| Crystal | Symmetry | Method | Result |
|---|---|---|---|
| barium zinc germanide Ba3Zn4Ge2 | #12 | r²SCAN | bulk modulus B0 40 GPa |
| intermetallic MnCo2 | #65 | r²SCAN | formation energy per atom -0.15 eV per atom |
| V5W5Si6 | Amm2 | r²SCAN | average Bader volume of V 9.6 Å³; average Bader volume of W 16.0 Å³; average Bader volume of Si 14.5 Å³ |
| calcium scandium gallium sulfide Ca2ScGaS5 | #36 | r²SCAN | formation energy per atom -1.91 eV per atom |